Formula	Space group	Case	Theory	Remark	Result
In4AlPBi4	I-4m2	-	GGA-PBEsol	-	volume 33.9 Å³/atom
MgCdO2	R-3m	(0001)-plane biaxial strain: +1.6%	PBEsol+D3(BJ)	-	energy relative to the unstrained cell 4.492 meV/atom; mean in-plane stress, positive in tension 4.275 GPa
BeCdSeTe	Pmm2	-	HSE	without LO-TO splitting	highest zone-center phonon frequency 469 cm-1
Sc3C	R-3m	-	MACE-MPA-0 (machine-learned potential)	-	formation energy -0.30 eV/atom